First-principles data

At the DFT (r2SCAN) level, monoclinic Ga<sub>3</sub>ZrO<sub>6</sub> (C2/m) shows a calculated band-gap energy of 3.1 eV.
At the DFT (r2SCAN) level, CaRhAl (Cmcm) shows a calculated band-gap energy of 0.0 eV.
At the r2SCAN+rVV10 level, CrRuO5 (P4/n) shows a calculated band-gap energy of 0.5 eV.
At the HSE06 with spin-orbit coupling level, monoclinic BiScS<sub>2</sub> (C2/c) shows a calculated band-gap energy of 0.0 eV.